crystal; symmetry; case; method; remark; valence band maximum below the vacuum level [eV]
hexagonal antiperovskite Ba3SbN (10-10) surface; -; -; r²SCAN+rVV10; -; 3.3
InF3 (001) surface; C2/m, monoclinic; -; r²SCAN; -; 10.5
Sr3Ga2P4 (101) surface; C2/c, monoclinic; -; r²SCAN+rVV10; -; 3.9
Na2Ca3Si3O10 (10-1) surface; C2/c, monoclinic; -; r²SCAN; -; 4.9
KSbO3 (0001) surface; R-3, rhombohedral; -; r²SCAN; -; 4.2
AgCd2AlO4 (110) surface; Pmn21, orthorhombic; -; r²SCAN; -; 5.9
CdAlSbSe (11-20) surface; R3m, rhombohedral; -; r²SCAN+rVV10; -; 5.4
TlTiWO5F (010) surface; Ima2, orthorhombic; -; r²SCAN; -; 7.6
beta-Ga2O3; C2/m; (100) surface; r²SCAN; -; 7.3
K2BaMg(PO4)2 (01-11) surface; P-3m1, trigonal; -; r²SCAN; -; 4.2
BaAs2O6; C2/c; (021) surface; r²SCAN; -; 7.2
BaDyCuTe3 (130) surface; Cmcm, orthorhombic; -; r²SCAN+rVV10; 4f levels left out; 4.2